Calculated properties

RPBE on r2SCAN geometries predicts that vacancy-mediated zirconium diffusion in WSi2 [#139] (on W's site, paired with a vacancy of W, rich limits set by the pure elements or spontaneous vacancies, ignoring other compounds) (remark: the same calculation in r2SCAN missed its lab check; may not be converged with the cell's size; an upper bound; diffusion in real samples may be far faster) has a diffusion activation energy at the equilibrium vacancy concentration under W-rich conditions of 9.21 eV and a diffusion activation energy at the equilibrium vacancy concentration under Si-rich conditions of 8.30 eV. RPBE on r2SCAN geometries gives vacancy-mediated zinc diffusion in TiSi [#62] (on Si's site, paired with a vacancy of Si, axes b < c < a, rich limits set by the pure elements or spontaneous vacancies, ignoring other compounds) (remark: the same calculation in r2SCAN missed its lab check; diffusion in real samples may be far faster) a diffusion activation energy at the equilibrium vacancy concentration under Ti-rich conditions of 3.85 eV and a diffusion activation energy at the equilibrium vacancy concentration under Si-rich conditions of 5.33 eV. PBEsol on r2SCAN geometries predicts that Be migration by the vacancy mechanism in TaN [P-6m2] (on Ta's site, paired with a vacancy of Ta, rich limits set by the pure elements or spontaneous vacancies, ignoring other compounds) (remark: the same calculation in r2SCAN missed its lab check; a structure wasn't relaxed in its final electronic state; diffusion in real samples may be far faster) has a diffusion activation energy at the equilibrium vacancy concentration under Ta-rich conditions of 5.34 eV and a diffusion activation energy at the equilibrium vacancy concentration under N-rich conditions of 2.67 eV. PBEsol on r2SCAN geometries gives vacancy-mediated cadmium diffusion in WC [#187] (on W's site, paired with a vacancy of W, rich limits set by the pure elements or spontaneous vacancies, ignoring other compounds) (remark: the same calculation in r2SCAN missed its lab check; diffusion in real samples may be far faster) a diffusion activation energy at the equilibrium vacancy concentration under W-rich conditions of 9.99 eV and a diffusion activation energy at the equilibrium vacancy concentration under C-rich conditions of 9.50 eV.